Computed values

According to DFT-r2SCAN, tetragonal NbFe4Al3 (space group P4/mmm) has a reflectance at a wavelength of 450 nm of 49 %, a reflectance at a wavelength of 550 nm of 51 %, a reflectance at a wavelength of 633 nm of 47 % and a reflectance at a wavelength of 650 nm of 46 %.
According to r2SCAN+rVV10, rhombohedral Tl3(SeO4)2 (space group R-3m) has a reflectance at a wavelength of 450 nm of 14 %, a reflectance at a wavelength of 550 nm of 13 %, a reflectance at a wavelength of 633 nm of 11 % and a reflectance at a wavelength of 650 nm of 11 %.